Calculated properties

compound; space group; theory; result
yttrium oxyorthogermanate (Y2GeO5); C2/c; r2SCAN meta-GGA; "elastic tensor component C11 202 GPa; elastic tensor component C12 63.4 GPa; elastic tensor component C13 70.4 GPa; elastic tensor component C22 161 GPa; elastic tensor component C23 10.8 GPa; elastic tensor component C33 145 GPa"
AlBCr; Cmcm; r2SCAN meta-GGA; "elastic tensor component C11 386 GPa; elastic tensor component C12 133 GPa; elastic tensor component C13 113 GPa; elastic tensor component C22 294 GPa; elastic tensor component C23 128 GPa; elastic tensor component C33 441 GPa"
Cu4NbRh; F-43m; r2SCAN meta-GGA; "elastic tensor component C11 340 GPa; elastic tensor component C12 139 GPa; elastic tensor component C44 76.5 GPa"
BiInPt2; P-6m2; r2SCAN meta-GGA; "elastic tensor component C11 161 GPa; elastic tensor component C12 115 GPa; elastic tensor component C13 84.4 GPa; elastic tensor component C33 253 GPa; elastic tensor component C44 50.7 GPa"